Simulation summary

At the r2SCAN meta-GGA level, KNaPtP2 (Cmcm) shows an energy above hull of 44 meV/atom, a cohesive energy of 3.53 eV/atom, a density of 4.61 g/cm³ and a formation energy with spin-orbit coupling of -0.637 eV/atom.
According to r2SCAN meta-GGA, Y4Sn2Sb (I-42d) has a mean spins with what they induce (Y) of 0.25 μB.
At the r2SCAN meta-GGA level, PdGeTeO6 (P-31c) shows a mean spins with what they induce (Pd) of 1.92 μB.
According to r²SCAN+rVV10, C10H8I2N2O2Pb (C2/c) has an elastic constant (C46) of 0.4 GPa.
At the r2SCAN meta-GGA level, Nb5Ni4As4 (I4/m) shows an absorption of a small sphere in water (400 to 700 nm) of 12 μm²/μm³ and an absorption of a small sphere in water (700 to 1350 nm) of 4.3 μm²/μm³.
According to r²SCAN+rVV10 shifted to the HSE06 gap, Cs3NpS4 (Cmmm) has a computed onset above band gap of 0.26 eV, an onset of direct absorption at 10 per μm of 1.90 eV and an efficiency of an ideal solar cell 0.5 μm thick by direct absorption of 24.3 %.
At the r²SCAN+rVV10 level, Sr4Te2SeS (P2/m) shows a volume of 32.7 Å³ per atom.
According to r²SCAN+U, NiAu2InO6 (C2/c) has a bulk over shear modulus of 2.39, a longitudinal sound speed of 4.91 km/s, a transverse sound speed of 2.54 km/s, a mean sound speed of 2.85 km/s, a Debye temperature of 372 K and a minimum lattice thermal conductivity of 1.1 W/(m K).